Formula; Space group; Theory; E_f [eV/atom]
In3Ga2N3As2; Imm2; PET-OMAD-S (machine-learned potential); -0.04